Within PBEsol, BiInO3 [Pna21] (+2.4% biaxial strain in the (001) plane, other dimensions held) is found to have an E_strained − E_unstrained of 13.28 meV/atom and a ⟨σ∥⟩ (tension positive) of 5.977 GPa.
SnZrCl6 [R-3, no. 148] was studied in PET-OMAD-S (machine-learned potential), where its mean atomic volume equals 27.3 Å3/atom.